First-principles data

Cd3BeO4 (space group #31) by r2SCAN => elastic constant (C44) 30.0 GPa, elastic constant (C55) 32.5 GPa, elastic constant (C66) 23.4 GPa
HfNTe (space group #59) by r2SCAN+rVV10 => mean Bader charge (Hf) 2.28 e, mean Bader charge (N) -1.74 e, mean Bader charge (Te) -0.54 e
InGa2Sb3 (space group #9) by r2SCAN+rVV10 => gap slope with pressure 133 meV/GPa, calculated gap slope with log volume -6.95 eV, calculated least direct gap slope with log volume -6.95 eV, hydrostatic bulk modulus 52.3 GPa
La2Au3Zn2 (space group #63) by r2SCAN => resistivity times mean free path along worst axis 41.2 ×10⁻¹⁶ Ω m²
Ca2CuZn6 (space group #164) by r2SCAN => width of hyperbolic range 0.00 eV, mean interband ε2 from 800 to 2500 nm 57
RbAlP2O7 (space group #2) by r2SCAN + SOC => r2SCAN gap with the coupling 6.12 eV
BaCuSbSe3 (space group #11) by HSE06 => calculated least direct gap 1.39 eV, calculated band gap with spin-orbit coupling 1.25 eV, calculated least direct gap with spin-orbit coupling 1.26 eV
RbRhF6 (space group R-3) by r2SCAN => electron mass (in the ab plane) 35 m_e, electron mass (along c) 46 m_e
Zn2Ga2Sn (space group #139), recoil-free γ-ray resonance absorption by tin-119 by r2SCAN => isomer shift against CaSnO3 or SnO2 (Sn) 2.97 mm/s, quadrupole splitting (Sn) -0.53 mm/s, field gradient Vzz (Sn) 6.35 ×10²¹ V/m², field gradient's asymmetry (Sn) 0.00
RuSbAs (space group #10) by r2SCAN => nearest neighbours (Ru–As) 2.54 Å, nearest neighbours (Ru–Sb) 2.58 Å
Na3CrCl6 (space group #163) by r2SCAN+U => mean Bader basin volume (Na) 9.4 Å³, mean Bader basin volume (Cr) 9.2 Å³, mean Bader basin volume (Cl) 33.2 Å³
TlSnBr3 (space group R3c) by r2SCAN + SOC => r2SCAN gap with the coupling 2.81 eV